Simulation summary

formula, symmetry, case, functional, remark, result
RuNi2Cu, P-6m2, "(11-20) surface, 5.1 Å film", SevenNet-l3i5 (machine-learned potential), -, surface energy γ 2.19 J/m^2
CaAuZn3, -, "(100) film, about 8 Å thick, with Pt for the outermost Au", vdW-DF2, -, workfunction 3.62 eV
Nb3C2, C2/m, -, DFT (PBEsol), -, density of states within about 0.4 eV of the Fermi energy 0.416 states/eV per atom
Ga4NPAs2, I-42m, "(100) face, 5.3 Å film", DFT (PBEsol), -, electron affinity (EA) 4.60 eV
Mg5CdS6, C2/m, "(010) surface, 5.5 Å film", DFT (PBEsol), -, electron affinity (EA) 4.09 eV
Pd2AuTe6, P-31m, "neutral palladium-on-tellurium antisite (PdTe), 27-atom cell, from the pure elements", SOGGA11, doubtful: it includes the strain energy of another functional's geometry, ΔEf 0.76 eV
Ru2NiAl3, P4/mmm, "(110) face, 6.3 Å film", PET-OMat-S (machine-learned potential), -, surface energy γ 1.96 J/m^2
Ga2MnWO8, Cmmm, "(010) surface, 10.0 Å film", HSEsol, -, maximum local spin moment 2.784 μ_B
Ta12Cr, R-3m, -, hybrid DFT (HSE06), -, calculated band gap 0.00 eV
Pd4Zn2SnGe, P4/mmm, "nickel atom occupying a zinc lattice site (NiZn) (8-fold site), 1 in 8", SOGGA, -, density of states within about 0.4 eV of the Fermi energy 0.437 states/eV per atom
Sn2InSbTe5, P21, "mercury atom occupying an antimony lattice site (HgSb), 1 in 4", hybrid DFT (HSE06), doubtful: it includes the strain energy of another functional's geometry, ΔE_sub 0.72 eV
RhPt3In, Cmcm, "(001) surface, 7.9 Å film", DFT (PBEsol), -, surface energy γ 1.97 J/m^2
K2SBrCl5, I4mm, -, MS0, -, electron band mass 0.52 m₀
Ta2Ru3, I4/mmm, "neutral missing ruthenium atom (VRu) (next to 6 Ru and 8 Ta), 25-atom cell", OFR2, -, density of states within about 0.4 eV of the Fermi energy 0.632 states/eV per atom
Nb2W2S7Se, P1, "iodine atom occupying a sulfur lattice site (IS) (site 6 of 7), 1 in 28", r²SCAN+D3(BJ), -, density of states within about 0.4 eV of the Fermi energy 0.419 states/eV per atom
BaMgCuAs2, I-4m2, "(100) face, 6.3 Å film", DFT (PBEsol), -, density of states within about 0.2 eV of the Fermi energy 0.424 states/eV per atom